{"compound": "interstitial Si near the interface of HfO2/SiO2 on Si(001)", "system": "2.6 Å into the amorphous SiO2 from interface 1, the upper (001) face of Si against SiO2, bonded to 2 O at charge +2, bonded to 1 O + 2 Si at charge -2", "method": "HISS", "remark": "one site in one model; includes a wider rearrangement of the stack; the defect moves or rebonds away from this site; its depth differs with its charge; the same calculation in HSE06 missed its lab check", "effective Hubbard correlation energy U of the defect at charge +1 [eV]": 0.33}